With LDA, we obtain for CoNi2Si2 (I4/mmm) a DOS within ~0.2 eV of EF of 0.792 states/eV per atom, a spin polarization near the Fermi level of -8.70 % and a largest local magnetic moment (spin contribution) of 0.724 μ_B.